{"formula": "bare NiAl(110)", "case": "W atom (in Cl4W; bonded to 4 Cl, and to Ni and Al of the surface) of reacted WCl6 (split into Cl4W (on Al and Ni) and 2 × Cl (on Al and Ni)), coverage 1.08 per nm²", "xc": "RPBE ΔSCF on r²SCAN+rVV10 geometries", "remark": "its lab check passed, but had no case like this; its calibration, in a metal, may not carry over; other products may be lower; less sure for a transition metal in a compound", "W 4f7/2 BE (vs. EF, one-point calibration to experiment) [eV]": 31.91}
{"formula": "dried amorphous SiO2 surface with strained, exposed Si and a free OH density of 1.4 nm⁻²", "case": "Si atom (in Cl5Si2; bonded to 3 Cl and Si) of reacted Si2Cl6 (split into Cl5Si2 (on O) and Cl (on Si)), adsorbed at an areal density of 0.69/nm²", "xc": "r²SCAN+rVV10", "remark": "one small patch, and a learned potential made the glass; the surface is metastable, as it has a lower form; other products may be lower", "shortest Si-Cl bond distance [angstrom]": 2.03, "maximum bond distance r_max(Si–Cl) [angstrom]": 2.04, "Si-Si bond distance [angstrom]": 2.36, "height relative to the topmost heavy atom of the surface before adsorption [angstrom]": 2.5}
{"formula": "gas-phase reaction Sn(CF3)Cl3 → SnCl3 + CF3", "xc": "a collision-limit estimate on CCSD(T)//PBE0-D3(BJ)", "remark": "not checked against measurements", "log10 of the upper limit to the high-pressure-limit rate constant (s⁻¹) at 200 °C": -7.2, "log10 of the upper limit to the high-pressure-limit rate constant (s⁻¹) at 300 °C": -2.6, "log10 of the upper limit to the high-pressure-limit rate constant (s⁻¹) at 400 °C": 0.7}
{"formula": "the aqueous reaction CH3C(O)OOH + Si(GeH3)2(OSiH3)2 → CH3COOH + Si(GeH3)(OGeH3)(OSiH3)2", "case": "undissociated molecules at 1 mol/L in pure water, no explicit solvent", "xc": "ωB97M-V/C-PCM//B3LYP-D4", "remark": "checked against only a few measurements", "ΔG of reaction (25 °C) [kJ/mol]": -471.4}
{"formula": "wurtzite GaN with Zr on 18.8% of the cation sites and compensating vacancies on 6.25% of the cation sites", "case": "stress-free, one quasi-random Ga36Zr9N48 cell, single domain", "xc": "DFT-PBEsol", "remark": "not checked against measurements", "piezoelectric stress coefficient e33 [C/m2]": 0.78, "piezoelectric stress coefficient e31 [C/m2]": -0.16, "piezoelectric stress coefficient e15 [C/m2]": -0.37, "effective e31 of a clamped film [C/m2]": -0.43}
{"formula": "non-polar orthorhombic (Pbcn) HfO2 with Zr on 50% of the cation sites, with the dopants filling adjacent cation planes in turn, normal to the polar phase's c axis", "case": "Hf16Zr16O64 supercell, zero stress", "xc": "DFT-r2SCAN", "remark": "not checked against measurements", "total energy difference with respect to the polar Pca2_1 polymorph [meV per formula unit]": 46.1}
{"formula": "gas-phase dissociative electron attachment e⁻ + Me2C=CH2 → CH3C(CH2)2 + H⁻", "case": "parent molecule: isobutene", "xc": "B2GP-PLYP-D3(BJ)//ωB97X-D3(BJ)", "remark": "not checked against measurements", "thermodynamic threshold energy at 0 K [eV]": 3.21}
{"formula": "bare non-crystalline InGaZnO4", "case": "N atom (in C8H24N4Ta; bonded to 2 C and Ta; N-C 1.45 to 1.46 Å, N-Ta 2.00 Å; one of 2 alike) of the adsorbed product of the step Ta(NMe2)5 → Ta(NMe2)4* + NMe2*, adsorbed at an areal density of 0.86/nm²", "xc": "r²SCAN on r²SCAN+rVV10 geometries", "remark": "one small patch, and a learned potential made the glass; the product may have lower forms", "Bader effective charge of nitrogen in the ground state [e]": -1.24, "Bader charge of N with the core hole (hole charge included) [e]": -1.17, "core-hole-induced increase in the adsorbate's Bader electron count (overestimates CT)": 0.18, "CLS_max − CLS_min for N 1s over like atoms (initial state) [eV]": 0.22}
{"formula": "cubic boron nitride", "case": "substitutional silicon impurity at the nitrogen site (Si_N), charge state +2, 3 unpaired electrons", "xc": "DFT-HSE06", "remark": "its small supercell probably lowers the symmetry; from a small supercell, whose images affect the defect strongly", "Si self-force constant along the softest principal axis [eV/Å²]": 27.7, "middle eigenvalue of the on-site force-constant matrix of Si [eV/Å²]": 27.8, "largest eigenvalue of the on-site force-constant matrix of Si [eV/Å²]": 27.8}
{"formula": "reaction Sn(SH)2(g) + e⁻ → Sn(SH)⁺(g) + SH(g) + 2e⁻", "xc": "CCSD(T)//ωB97X-D3(BJ)", "remark": "not checked against measurements", "thermodynamic threshold energy at 0 K [eV]": 10.10}
{"formula": "amorphous In-Ga-Zn oxide (In:Ga:Zn = 1:2:1)", "case": "12 O atoms (those within 4 Å of the defect) at interstitial H (charge -1; as H on metal; nearest metals In at 1.8 Å, Ga at 2.2 Å, Ga at 2.7 Å, Zn at 3.1 Å and In at 3.1 Å)", "xc": "DFT-r2SCAN", "remark": "not checked against measurements; a learned potential made the glass; usually not the lowest form at this charge; without the cell's charged background, about 0.2 eV higher per unit of positive charge", "initial-state contribution to the mean oxygen 1s binding-energy shift from the same atoms in the absence of the defect [eV]": -0.14}
{"formula": "unimolecular gas-phase decomposition of PO(OH) to PO + OH", "xc": "CCSD(T)//ωB97X-D3(BJ)", "remark": "not checked against measurements", "bond dissociation energy (BDE) at 0 K [eV]": 4.72}
{"formula": "Co(CH2CHCH2) adsorbed on Al/Co-terminated CoAl(110)", "xc": "optB88-vdW//rev-vdW-DF2", "remark": "the same calculation in rev-vdW-DF2 missed its lab check; the program warned about an electronic state", "E_f [reference phases: Co(s), CH4(g), H2(g)] [eV]": 2.89}
{"formula": "clean TiN (100) facet", "case": "bis(tert-butylimido)bis(dimethylamido)molybdenum adsorbed, surface cell area 1.78 nm², p = 10 Pa", "xc": "transition-state theory on rev-vdW-DF2//r²SCAN+rVV10", "remark": "not checked against measurements", "log10 of the equilibrium fractional coverage by the intact molecule at 250 °C, ignoring reactions": 0.0}
{"formula": "copper (Cu)", "sg": "Fm-3m", "case": "iodine substitutional (I_Cu)", "xc": "r²SCAN + defect scattering theory", "residual resistivity increase per at.% of defects, dilute limit [μΩ cm per at.%]": 9.36}
{"formula": "monoclinic P21/c ZrO2 with 6.25% cation-site Y doping and 1.56% of O sites vacant for charge compensation", "case": "-3% biaxial strain relative to the polar phase's (001) plane, lowest-energy orientation for this phase, one Zr30Y2O63 SQS cell", "xc": "DFT-PBEsol", "remark": "not checked against measurements", "relative energy with respect to the ferroelectric Pca2_1 film [meV per formula unit]": -24.4}